With r2SCAN+rVV10, we obtain for Sn$_8$TiHg$_7$Ag$_{16}$Se$_{32}$ [No. 8] an atomic volume of 27.3 Å^3/atom.
Calculations on ZrNiCd [P-62m] with r²SCAN yield an atomic volume of 17.4 Å^3/atom.
With r2SCAN+U, we obtain for Ti2V2O7 [C2/m] an atomic volume of 12.1 Å^3/atom.
Calculations on (NH4)8(TeBr5Cl)(TeBr6)3 [P4mm] with HSE06+D3 yield an atomic volume of 17.3 Å^3/atom.